Calculated properties

According to RPBE, the (110) surface of rock-salt TaC (Fm-3m) (7.9 Å film) has a DOS near EF (about ±0.2 eV) of 0.425 states/eV per atom. According to PW91, Ga1 Ni1 Ru1 Ti1 (P4mm) has a DOS near EF (about ±0.2 eV) of 0.391 states/eV per atom. At the r2SCAN+rVV10 level, a sheet of MnOF (Pnma) (1 layer) shows a DOS near EF (about ±0.2 eV) of 0.166 states/eV per atom, a spin polarisation near the Fermi level of 100 % and a highest spin moment of any atom of 3.794 μB. At the DFT-r2SCAN level, the (0001) face of corundum-type dititanium trioxide (slab thickness = 9.3 Å) shows a DOS near EF (about ±0.2 eV) of 1.033 states/eV per atom. At the DFT-PBEsol level, the (101) face of ditantalum silicide (I4/mcm) (slab thickness = 7.8 Å) shows a DOS near EF (about ±0.2 eV) of 0.801 states/eV per atom. At the DFT-PBEsol level, a film with its surfaces parallel to the (110) planes of Fe1 Pt1 (~8 Å thick, outermost Fe replaced by Mn) shows a DOS near EF (about ±0.2 eV) of 0.866 states/eV per atom, a spin polarisation near the Fermi level of -28.52 % and a highest spin moment of any atom of 3.904 μB. At the RPBE level, the (100) surface of MoGeSi (Cmmm) (9.3 Å film) shows a DOS near EF (about ±0.2 eV) of 0.561 states/eV per atom. At the DFT-PBE level, Au2 Ca2 Pb1 (P4/mbm) shows a DOS near EF (about ±0.2 eV) of 0.408 states/eV per atom. At the WC level, the (001) face of platinum (slab thickness = 13.9 Å) shows a DOS near EF (about ±0.2 eV) of 1.973 states/eV per atom. At the WC level, the (001) face of B20 manganese silicide (slab thickness = 4.5 Å) shows a DOS near EF (about ±0.2 eV) of 0.628 states/eV per atom, a spin polarisation near the Fermi level of -26.74 % and a highest spin moment of any atom of 2.667 μB. At the DFT-PBE level, a film with its surfaces parallel to the (0001) planes of Ir1 Mn3 (~8 Å thick, outermost Mn replaced by Al) shows a DOS near EF (about ±0.2 eV) of 0.850 states/eV per atom. At the DFT-PBEsol level, the (100) surface of BaNiS2 (P4/nmm) (4.4 Å film) shows a DOS near EF (about ±0.2 eV) of 0.653 states/eV per atom. According to AM05, the (001) face of Au2 Ni3 Sn2 (C2/m) (slab thickness = 10.0 Å) has a DOS near EF (about ±0.2 eV) of 0.746 states/eV per atom. At the DFT-PBE level, TiMoSi2 (P21/m) shows a DOS near EF (about ±0.2 eV) of 0.550 states/eV per atom. According to DFT-PBEsol, a film with its surfaces parallel to the (100) planes of Co1 Rh1 (~8 Å slab cut parallel to {0001} of the hexagonal parent structure, with Ni occupying the outermost Co sites) has a DOS near EF (about ±0.2 eV) of 1.530 states/eV per atom, a spin polarisation near the Fermi level of -10.71 % and a highest spin moment of any atom of 1.889 μB. According to DFT-PBEsol, the (110) face of alpha-LiBi (slab thickness = 18.8 Å) has a DOS near EF (about ±0.2 eV) of 0.415 states/eV per atom. At the DFT-PBE level, the (010) face of Ge1 Ni2 Si1 (Pmn21) (slab thickness = 5.3 Å) shows a DOS near EF (about ±0.2 eV) of 0.812 states/eV per atom. At the DFT-PBE level, Co1 Ni1 Si2 (P21) shows a DOS near EF (about ±0.2 eV) of 0.418 states/eV per atom. At the r2SCAN+rVV10 level, the (0001) face of Hf1 Ni3 (R-3m) (slab thickness = 6.3 Å) shows a DOS near EF (about ±0.2 eV) of 0.879 states/eV per atom. According to DFT-PBE, the (001) face of Co1 Pd1 (Fd-3m) (slab thickness = 7.5 Å) has a DOS near EF (about ±0.2 eV) of 1.275 states/eV per atom, a spin polarisation near the Fermi level of -73.15 % and a highest spin moment of any atom of 2.048 μB. At the BLYP level, the (110) face of Fe3 Mn1 Ni1 Pt1 (P4mm) (slab thickness = 3.6 Å) shows a DOS near EF (about ±0.2 eV) of 1.134 states/eV per atom, a spin polarisation near the Fermi level of -64.67 % and a highest spin moment of any atom of 3.724 μB. At the DFT (LDA) level, the (111) face of gold (slab thickness = 9.3 Å) shows a DOS near EF (about ±0.2 eV) of 0.302 states/eV per atom. At the DFT (LDA) level, the (11-20) face of Al3 Au1 Co1 (P3m1) (slab thickness = 8.2 Å) shows a DOS near EF (about ±0.2 eV) of 0.407 states/eV per atom. According to WC, Ag1 Li1 Mg2 (Fm-3m) has a DOS near EF (about ±0.2 eV) of 0.344 states/eV per atom and a ⟨vF⟩ of 10.29 10⁵ m/s. According to DFT (LDA), a 2D slab of Se4 Sn1 Ti1 (P2/m) (layer count 1) has a DOS near EF (about ±0.2 eV) of 0.221 states/eV per atom. At the DFT (LDA) level, the (001) surface of rock-salt LaTe (Fm-3m) (19.5 Å film) shows a DOS near EF (about ±0.2 eV) of 0.787 states/eV per atom. At the DFT-PBEsol level, the (100) face of Nb1 Si2 Ti1 (Immm) (slab thickness = 3.6 Å) shows a DOS near EF (about ±0.2 eV) of 1.154 states/eV per atom. According to DFT-r2SCAN, the (10-10) surface of TaMn2 (P63/mmc) (8.2 Å film) (remark: doubtful) has a DOS near EF (about ±0.2 eV) of 1.346 states/eV per atom. According to DFT-PBEsol, the (100) face of Ca1 Fe2 P2 (I4/mmm) (slab thickness = 3.8 Å) has a DOS near EF (about ±0.2 eV) of 0.886 states/eV per atom, a spin polarisation near the Fermi level of -52.77 % and a highest spin moment of any atom of 1.693 μB. At the AM05 level, AlTaCSi (R3m) shows a DOS near EF (about ±0.2 eV) of 0.258 states/eV per atom and a ⟨vF⟩ of 6.496 10⁵ m/s. At the DFT-PBE level, the (001) face of Nb1 Pd1 Si1 (Pnma) (slab thickness = 11.2 Å) shows a DOS near EF (about ±0.2 eV) of 0.700 states/eV per atom. According to DFT-PBEsol, the (0001) surface of WRh3 (P63/mmc) (10.8 Å film) has a DOS near EF (about ±0.2 eV) of 1.030 states/eV per atom.